Computed values

MnKFrF5 (space group Pmmm, #47), under +3.6% shear between [001] and [100] | M05-2X | max. atomic spin moment m_s 3.739 Bohr magnetons
Ge2Bi2S5 (space group P-3m1, #164), biaxially strained by -1.2% in the (0001) plane | r2SCAN+rVV10 | lattice parameter along the a axis 3.877 angstrom | unit cell dimension c 15.81 angstrom | ρ_calc 5.838 g/cm3 | mean nearest-neighbour (NN) spacing 2.699 angstrom | shortest bond length from Ge to its first coordination sphere 2.697 angstrom | maximum first-shell bond length around germanium 2.712 angstrom
Al5InP2Sb4 (space group Cm, #8) | hybrid DFT (HSE06) | calculated direct gap E_g,dir 0.990 eV
GaLa3 (space group P4/mmm, #123) | DFT (r2SCAN) | elastic Debye temperature θ_D 147.2 K